Computed values

Within DFT-PBEsol, the Sr₃Au₂Ga₄ (010) surface [#12] (6.7 Å film) is found to have a specific surface energy of 0.92 J/m2.
The (11-20) surface of NaTl2CrCl6 [P-3m1] (6.9 Å film) was studied in DFT (r2SCAN), where its specific surface energy equals 0.12 J/m2.
the Au₂Ag₁₂In₅ (100) surface [#12] (13.1 Å film) was studied in DFT (r2SCAN), where its specific surface energy equals 0.73 J/m2.
Within hybrid DFT (HSE06), the Mn₃Co₄Ga (100) surface [#139] (4.0 Å film) (remark: doubtful: it includes the strain energy of another functional's geometry) is found to have a specific surface energy of 1.26 J/m2.
Within PET-MAD-S 1.6 (machine-learned potential), the Au₂AgZn (110) surface [#123] (4.2 Å film) is found to have a specific surface energy of 0.94 J/m2.
The (100) surface of Fe8Pt [I4/mmm] (4.3 Å film) was studied in vdW-DF2 (remark: doubtful: it includes the strain energy of another functional's geometry), where its specific surface energy equals 1.90 J/m2.
The (110) surface of Sc2Cu2Sn [Cmmm] (3.9 Å film) was studied in DFT (r2SCAN), where its specific surface energy equals 1.53 J/m2.
Within hybrid DFT (HSE06), the FrLiZnPo₂ (100) surface [#119] (4.6 Å film) is found to have a specific surface energy of 0.20 J/m2.
the Ta₂NbGe₂ (100) surface [#127] (6.8 Å film) was studied in WC (remark: doubtful: it includes the strain energy of another functional's geometry), where its specific surface energy equals 2.28 J/m2.
The (11-20) surface of Bi2AsS [R-3m] (8.0 Å film) was studied in DFT (r2SCAN), where its specific surface energy equals 0.27 J/m2.
The (100) surface of Ag5Cu2 [C2/m] (14.2 Å film) was studied in N12 (remark: doubtful: it includes the strain energy of another functional's geometry), where its specific surface energy equals 1.16 J/m2.
Within DFT-PBEsol, the (11-20) surface of Li2MgZnN2 [R3m] (3.5 Å film) is found to have a specific surface energy of 1.05 J/m2.
the MgCo₃Al₂ (110) surface [#123] (6.1 Å film) was studied in DFT-PBEsol, where its specific surface energy equals 2.26 J/m2.
Within MACE-MPA-0 (machine-learned potential), the HfZrMo (100) surface [#107] (8.4 Å film) is found to have a specific surface energy of 2.04 J/m2.
Within DFT (r2SCAN), the (110) surface of V2Pd5 [C2/c] (8.7 Å film) is found to have a specific surface energy of 1.68 J/m2.
Within r²SCAN+rVV10, the Sc₂Fe₃Cu (10-10) surface [#194] (8.3 Å film) (remark: doubtful: it includes the strain energy of another functional's geometry) is found to have a specific surface energy of 2.01 J/m2.
the InAl₃P₃Sb (11-20) surface [#160] (4.1 Å film) was studied in hybrid DFT (HSE06), where its specific surface energy equals 0.57 J/m2.
the Pd₂Au (001) surface [#15] (6.9 Å film) was studied in PET-MAD-S 1.6 (machine-learned potential), where its specific surface energy equals 1.23 J/m2.
the SrLaAgSe₃ (100) surface [#11] (22.9 Å film) was studied in WC (remark: doubtful: it includes the strain energy of another functional's geometry), where its specific surface energy equals 0.79 J/m2.
the ordered Sn₀.₄Si₀.₂Ge₀.₄ (110) surface [#12] (9.7 Å film) was studied in vdW-DF-cx (remark: doubtful: it includes the strain energy of another functional's geometry), where its specific surface energy equals 0.76 J/m2.
The (010) surface of Na2CN2 [C2/m] (19.8 Å film) was studied in MACE-MPA-0 (machine-learned potential), where its specific surface energy equals 0.38 J/m2.
Within DFT-PBEsol, the Fe₃Al₂Si (10-10) surface [#194] (8.3 Å film) is found to have a specific surface energy of 2.30 J/m2.
the RuIrCuAl (110) surface [#99] (10.1 Å film) was studied in DFT (LDA) (remark: doubtful: it includes the strain energy of another functional's geometry), where its specific surface energy equals 2.64 J/m2.
Within DFT-PBEsol, the (010) surface of SrPb4Se5 [Immm] (6.1 Å film) is found to have a specific surface energy of 0.23 J/m2.